Computed values

## orthorhombic CaTi2SnO6 (Pmc21, No. 26)
r²SCAN results
shear modulus: 44 GPa
elastic modulus: 119 GPa

## NbFe6Ge6 (P6/mmm)
r²SCAN results
shear modulus: 92 GPa
elastic modulus: 228 GPa